First-principles data

When a V_O carrying 2 extra H atoms near the Al<sub>2</sub>O<sub>3</sub>/GaN(0001) heterointerface (4.8 Å into the amorphous Al2O3 from interface 1, the Ga face, (0001), of GaN against Al2O3) is calculated with HISS (remark: one site in one model; the same calculation in HSE06 missed its lab check), the E<sub>t</sub> − E<sub>v</sub> (+2/0), GaN is 3.20 eV.